Hg1 S2 Se2 Zn3 in P3m1, No. 156 | r²SCAN | V/N 22.6 A^3/atom
Nb1 O5 Ta1 in Pmn2₁, No. 31, +3% [001] uniaxial strain, lateral dimensions fixed | PET-MAD-S 1.6 (machine-learned potential) | elastic strain energy 11.48 meV/atom | uniaxial normal stress (compression negative) 8.558 GPa
Ag1 Mg1 Zn2 in Fm3̄m, No. 225, external pressure of 4 GPa | PET-MAD-S 1.6 (machine-learned potential) | V/N 15.2 A^3/atom
Ge1 Ru4 Si3 in R3, No. 146, -4.5% (0001) biaxial strain, out-of-plane dimension fixed | PET-OMat-S (machine-learned potential) | elastic strain energy 88.84 meV/atom | ⟨σ∥⟩ (tension positive) -26.34 GPa